Simulation summary

Within GGA-PBEsol, a PtCoFe(100) slab in Imm2 (6.6-Å-thick slab) is found to have an E_surf of 2.5 J m-2.
Substitutional Pt on the Ni site (Pt_{Ni}) in epsilon-FeSi-type NiSi (1 of 16 replaced) was studied in PET-OMat-S (machine-learned potential), where its substitution energy E_sub equals 0.3 eV.